Simulation summary

monoclinic NiCo2Se4 (C2/m), (20-1) surface, ending in Se over Co by r2SCAN -> outer atoms move out from slab middle (Se) -0.01 Å
(100) ScCoSi surface (Pnma), outermost layer Sc, subsurface Co by r2SCAN -> outer atoms move out from slab middle (Sc) -0.20 Å
Li2TaO3 (Immm), (001) surface, ending in Li over O by r2SCAN -> outer atoms move out from slab middle (Li) -0.24 Å
(112) SrCuF₄ surface (I4/mcm), outermost layer F, subsurface 2 F, F and Sr₂Cu₂ by r2SCAN -> outer atoms move out from slab middle (F) -0.11 Å
(110) Heusler YCu₂In surface (Fm3̄m), outermost layer YCu₂In, subsurface YCu₂In by r2SCAN -> outer atoms move out from slab middle (Y) 0.16 Å, outer atoms move out from slab middle (Cu) -0.09 Å, outer atoms move out from slab middle (In) -0.04 Å
La3HfBi5 (P63/mcm), (11-20) surface, ending in La over Bi, 2 La, 2 Bi and Hf2Bi4 by r2SCAN+rVV10 -> outer atoms move out from slab middle (La) -0.41 Å
(001) CuMg₂O₃ surface (C2/m), outermost layer Mg, subsurface O by r2SCAN -> outer atoms move out from slab middle (Mg) -0.09 Å
(111) antiperovskite Ni₃InN surface, outermost layer a half layer of N, subsurface Ni₃In by r2SCAN -> outer atoms move out from slab middle (N) -0.35 Å